Within HSE06 on r2SCAN geometries, a Ga atom (bonded to 4 O at 1.85 to 1.93 Å) in non-crystalline Ga-Zn oxide of metal composition Ga:Zn = 5:1 (melt-quench model no. 3, without defects) (remark: such values missed their lab check; a learned potential made the glass) is found to have a nuclear quadrupole coupling constant C_Q of ⁷¹Ga of 26.6 MHz. Within r²SCAN, a Ga atom (bonded to 5 O; 3.93 Å from the defect) at an O vacancy holding one H (charge -1; as H on metal; the missing O was bonded to 1 In and 2 Ga; nearest metals Ga at 1.6 Å, In at 1.7 Å, Ga at 2.1 Å, Ga at 3.2 Å and Ga at 3.8 Å) in non-crystalline In-Ga oxide of metal composition In:Ga = 1:2 (remark: such values missed their lab check; a learned potential made the glass; metals trap two of the electrons, and in HSE06 such forms are almost never as stable as charge +1) is found to have a nuclear quadrupole coupling constant C_Q of ⁷¹Ga of -23.1 MHz and an asymmetry ηQ of the quadrupole coupling tensor of 0.28. A Ga atom (bonded to 4 O at 1.85 to 1.91 Å) in non-crystalline Ga-Zn oxide of metal composition Ga:Zn = 2:1 (melt-quench model no. 8, without defects) was studied in HSE06 on r2SCAN geometries (remark: such values missed their lab check; a learned potential made the glass), where its nuclear quadrupole coupling constant C_Q of ⁷¹Ga equals 23.9 MHz. A Ga atom (bonded to 4 O at 1.86 to 1.92 Å) in amorphous In-Ga oxide (In:Ga = 1:5) (defect-free, quenched sample 7) was studied in r²SCAN (remark: such values missed their lab check; a learned potential made the glass), where its nuclear quadrupole coupling constant C_Q of ⁷¹Ga equals -23.0 MHz and its asymmetry ηQ of the quadrupole coupling tensor equals 0.35.